ScBaF$_5$ in C2/c by r²SCAN => Ba 5p orbital occupancy per atom 5.9, barium 5p band centre (filled states only, valence band top at zero) -8.32 eV, Sc 3d orbital occupancy per atom 1.0, scandium 3d band centre (filled states only, valence band top at zero) -2.33 eV, F 2p orbital occupancy per atom 5.7, fluorine 2p band centre (filled states only, valence band top at zero) -1.52 eV
Zr$_3$MgAs$_4$ in Cmmm by r²SCAN => Zr 4d orbital occupancy per atom 3.0, zirconium 4d band centre (filled states only, Fermi level at zero) -3.30 eV, As 4s orbital occupancy per atom 1.6, arsenic 4s band centre (filled states only, Fermi level at zero) -11.61 eV, As 4p orbital occupancy per atom 4.1, arsenic 4p band centre (filled states only, Fermi level at zero) -3.60 eV